compound  space group  theory  remark  result
Pd(O2)F2  P-1  r²SCAN and r²SCAN+rVV10  -  electronic permittivity 5.45; ionic permittivity 3.16; refractive index 2.33; birefringence 1.224; reflectance below the gap 0.160; electronic polarisability 8.73 Å³ per formula unit
inverse spinel magnesium orthostannate  No. 74  hybrid DFT (HSE06)  -  electronic permittivity 3.15; refractive index 1.77; birefringence 0.094; reflectance below the gap 0.078; electronic polarisability 8.04 Å³ per formula unit
MgFeGaO<sub>4</sub>  No. 74  hybrid DFT (HSE06)  -  electronic permittivity 3.79; refractive index 1.95; birefringence 0.088; reflectance below the gap 0.103; electronic polarisability 8.55 Å³ per formula unit
CoW<sub>3</sub>(PO<sub>4</sub>)<sub>6</sub>  No. 146  hybrid DFT (HSE06)  -  electronic permittivity 3.50; refractive index 1.87; birefringence 0.015; reflectance below the gap 0.092; electronic polarisability 50.5 Å³ per formula unit
cobalt sulfate (CoSO<sub>4</sub>)  No. 62  hybrid DFT (HSE06)  -  electronic permittivity 2.88; refractive index 1.70; birefringence 0.015; reflectance below the gap 0.067; electronic polarisability 6.31 Å³ per formula unit
iron metagermanate clinopyroxene  -  r²SCAN+U and HSE06  -  electronic permittivity 3.65; ionic permittivity 5.19; refractive index 1.91; birefringence 0.053; reflectance below the gap 0.098; electronic polarisability 6.42 Å³ per formula unit
Lu<sub>3</sub>TaO<sub>7</sub>  No. 63  DFT (r2SCAN)  has imaginary modes  electronic permittivity 4.43; refractive index 2.11; birefringence 0.013; reflectance below the gap 0.127; electronic polarisability 17.5 Å³ per formula unit; highest polar longitudinal frequency 812 cm-1
AuAlS<sub>2</sub>  No. 166  hybrid DFT (HSE06)  -  electronic permittivity 6.63; refractive index 2.58; birefringence 0.324; reflectance below the gap 0.194; electronic polarisability 12.1 Å³ per formula unit
BaCu<sub>2</sub>GeS<sub>4</sub>  No. 152  hybrid DFT (HSE06)  -  electronic permittivity 6.04; refractive index 2.46; birefringence 0.006; reflectance below the gap 0.178; electronic polarisability 25.9 Å³ per formula unit
Cr(SO4)F  P-1  hybrid DFT (HSE06)  -  electronic permittivity 2.94; refractive index 1.72; birefringence 0.077; reflectance below the gap 0.069; electronic polarisability 7.69 Å³ per formula unit
LiZr2(AsO4)3  R-3c  DFT (r2SCAN)  has imaginary modes  electronic permittivity 3.08; refractive index 1.75; birefringence 0.036; reflectance below the gap 0.075; electronic polarisability 26.5 Å³ per formula unit; highest polar longitudinal frequency 1035 cm-1
CoGaCr<sub>4</sub>S<sub>8</sub>  No. 216  hybrid DFT (HSE06)  -  electronic permittivity 9.91; refractive index 3.15; birefringence 0.000; reflectance below the gap 0.268; electronic polarisability 43.9 Å³ per formula unit
Rb<sub>3</sub>Er(PO<sub>4</sub>)<sub>2</sub>  No. 164  hybrid DFT (HSE06)  -  electronic permittivity 2.58; refractive index 1.61; birefringence 0.030; reflectance below the gap 0.054; electronic polarisability 18.5 Å³ per formula unit
TlBSe<sub>3</sub>  No. 9  DFT (r2SCAN)  -  electronic permittivity 7.19; ionic permittivity 13.8; refractive index 2.68; birefringence 0.329; reflectance below the gap 0.209; electronic polarisability 20.2 Å³ per formula unit
ZnScRhO<sub>4</sub>  No. 74  hybrid DFT (HSE06)  -  electronic permittivity 4.71; refractive index 2.17; birefringence 0.137; reflectance below the gap 0.136; electronic polarisability 10.5 Å³ per formula unit
zirconium tungstate (ZrW<sub>2</sub>O<sub>8</sub>)  No. 31  DFT (r2SCAN)  -  electronic permittivity 3.31; ionic permittivity 6.86; refractive index 1.82; birefringence 0.040; reflectance below the gap 0.084; electronic polarisability 20.7 Å³ per formula unit